First-principles data

Cu4Al4PSe6Br (F-43m)
functional: DFT (PBEsol)
mass density: 4.64 g/cm³
energy relative to the most stable decomposition products: 66 meV atom⁻¹

Mg3Ni20B6 (Fm-3m)
functional: r2SCAN meta-GGA
shear modulus: 96 GPa
Young modulus: 251 GPa

PrMgCo4 (F-43m)
functional: r2SCAN meta-GGA
mass density: 7.34 g/cm³
energy relative to the most stable decomposition products: 119 meV atom⁻¹

double perovskite Ba2InSbO6
functional: r2SCAN meta-GGA
ΔEf: -2.41 eV per atom

ilmenite-type magnesium metastannate
functional: QSGW with the vertex
fundamental gap from vertex-corrected quasiparticle self-consistent GW: 6.07 eV
lowest direct QP bandgap (QSGW incl. vertex correction): 6.28 eV
experiment: MgSnO3 (phase not stated): optical gap = 3.38 eV (film, direct allowed, spray-deposited from 1:1 Mg:Sn solution, annealed at 500 C, Tauc plot)

Sc3V11C12 (Cm)
functional: r2SCAN meta-GGA
shear modulus: 87 GPa
Young modulus: 223 GPa

Ag2CdSiS4 (I-4)
functional: r2SCAN meta-GGA
ΔEf: -0.57 eV per atom

La3CuSiTe7 (P6_3)
functional: r2SCAN meta-GGA
mass density: 6.10 g/cm³
energy relative to the most stable decomposition products: -5 meV atom⁻¹
cohesive energy (E_coh): 4.27 eV per atom

Ni6VO8 (Fm-3m)
functional: r²SCAN+U
calculated electronic band gap: 1.11 eV

Ca2BiScO6 (P2_1/c)
functional: DFT (PBEsol)
cell volume per atom: 12.8 Å^3/atom

Mn2Ni3Ga (I4/mmm)
functional: r2SCAN meta-GGA
magnetic moment: 1.58 μB per atom

Na8CdSb2O10 (P-1)
functional: r2SCAN meta-GGA
cell volume per atom: 12.2 Å^3/atom

YInP2 (P3m1)
functional: HSE06 hybrid DFT
calculated electronic band gap: 1.34 eV

CsCu4As2 (R-3m)
functional: r²SCAN+rVV10
magnetic moment: 0.00 μB per atom

LiRh2Au2In7 (P-1)
functional: r2SCAN meta-GGA
mass density: 9.76 g/cm³
cohesive energy (E_coh): 3.32 eV per atom
DOS at EF: 0.326 per eV per atom

Ba4Ni3Cr(P2O7)4 (P1)
functional: r²SCAN+U
remark: the magnetic order is undecided
maximum local magnetic moment: 3.05 μB
saturation magnetisation μ_0M_s: 0.12 T
FM stabilisation energy against the most favourable competing order: -2 meV per magnetic atom